First-principles data

Within DFT-r2SCAN, Zn2GeSe4 in I-42m is found to have a static permittivity of 9.5.
Within r2SCANh, rhombohedral barium orthotellurate in R3̄ is found to have a static permittivity of 16.2.
hexagonal Sm₃CuGeS₇ in P6₃ was studied in r2SCANh, where its static permittivity equals 14.7.
orthorhombic Y₃WO₇ in Cmcm was studied in r2SCAN+U+rVV10, with HSE06's ε∞, where its static permittivity equals 35.4.